Y<sub>3</sub>Zn<sub>2</sub> [Cmmm] | r²SCAN | volume: 26 Å³ per atom
β-HgS [F-43m], +1% uniaxial strain along [001], other dimensions held | r²SCAN | lowest optical phonon at the zone centre (negative if imaginary): 152.5 cm⁻¹